- YCo2SiP (I4mm), C substituting for P, 1 in 5: HSE06 (remark: doubtful: it includes the strain energy of another functional's geometry) energy of substitution 3.33 eV
- YSc2InN4 (No. 47), germanium at the indium position (GeIn), site fraction 1/4: optB88-vdW calculated largest gap near E_F 0.732 eV, calculated ε(lowest unoccupied) − ε(highest occupied) 0.000 eV
- Al2S2Se (No. 12), free-standing 2D crystal, 1 layer thick: HISS (remark: doubtful) CBM depth below vacuum 2.93 eV
- MgZrRh (No. 62), (001) facet, film 8.2 angstroms in thickness: r2SCAN E_surf 1.76 J m-2
- discandium trisulfide (Sc2S3) (No. 164), free-standing 2D crystal, 1 layer thick: HSE06+D3 mean nearest-neighbour distance 2.520 Å, height difference Δz between the highest and lowest atoms 5.837 Å, lattice parameter a 3.716 Å
- Ga5N2As2Sb (R3m), (11-20) surface, 5.6 Å film: r2SCAN E_surf 0.35 J m-2
- Y3RhPd2InSn2 (No. 38), (110) facet, film 7.1 angstroms in thickness: HSE06 WF 3.48 eV
- Cd4SSe3 (P3m1), Ag substituting for Cd (site 3 of 8), 1 in 24: PBEsol (remark: doubtful: the moment doesn't fit the electron count, so bands are partly filled on this k-mesh) cell spin magnetic moment 0.525 μ_B, maximum site-projected spin moment 0.072 μ_B
- HfCoIn5 (No. 123), neutral hafnium on the cobalt site (HfCo), 28-atom cell, μ_i = μ_i(pure element): r2SCAN formation enthalpy 1.45 eV
- SrAuZnSi2 (No. 119): MS0 density of electronic states g(E) within roughly 0.4 eV on either side of the Fermi level 0.218 states/eV per atom
- Ca3NbN3 (No. 63), neutral calcium vacancy (VCa) (5-fold site), 28 atoms per supercell: r2SCAN (remark: doubtful: the moment doesn't fit the electron count, so bands are partly filled on this k-mesh) cell spin magnetic moment 0.667 μ_B, maximum site-projected spin moment 0.104 μ_B
- Sc3Pd2 (No. 123), (110) facet, film 6.9 angstroms in thickness: PBEsol WF 3.53 eV
- Mg2Sc3Pd4, (0001)-oriented film, approximately 9 Å thick, indexed in the ordered unit cell, with Y on the outermost Sc sites: PBEsol mean nearest-neighbour distance 2.763 Å, height difference Δz between the highest and lowest atoms 7.669 Å, distance from a substituent to the closest unsubstituted atom of the slab 2.844 Å
- BaRuZnP, (100)-oriented film, approximately 8 Å thick, indexed in the ordered unit cell, with Ni on the outermost Ru sites: PBEsol WF 2.54 eV
- TaSnS2Se2 (No. 164), neutral selenium vacancy (VSe), 24 atoms per supercell: r2SCAN+D3(BJ) density of electronic states g(E) within roughly 0.4 eV on either side of the Fermi level 0.227 states/eV per atom
- WCuAl (P3112), (11-20) surface, 8.8 Å film: optB88-vdW density of electronic states g(E) within roughly 0.2 eV on either side of the Fermi level 0.759 states/eV per atom
- NbRu2Fe (P4/mmm), neutral Ru vacancy, 32-atom cell, from the pure elements: PET-OMat-S (machine-learned potential) formation enthalpy 1.61 eV
- BaCaZnAs2 (No. 36), (110) facet, film 16.7 angstroms in thickness: PBEsol+U (remark: doubtful: it includes the strain energy of another functional's geometry) E_surf 0.91 J m-2
- elemental gallium (Ga) (No. 63), (010) facet, film 8.0 angstroms in thickness: r2SCAN+D3(BJ) WF 4.50 eV [measured: Ga (Cmce): work function = 4.19 eV]
- IrSn4 (No. 68), (010) facet, film 11.5 angstroms in thickness: r2SCAN density of electronic states g(E) within roughly 0.2 eV on either side of the Fermi level 0.437 states/eV per atom
- PtAg5 (No. 189), (10-10) facet, film 17.0 angstroms in thickness: HSE12s WF 4.00 eV
- strontium trisulfide (SrS3) (No. 41), (010) facet, film 8.1 angstroms in thickness: HSE06 E_surf 0.25 J m-2
- Ta6Mo3W2Co (Immm): HSE12 volume per atom 16.2 Å³/atom
- GaBi2 (No. 139): HSE06 density of electronic states g(E) within roughly 0.2 eV on either side of the Fermi level 0.381 states/eV per atom, mean Fermi speed 12.18 10⁵ m/s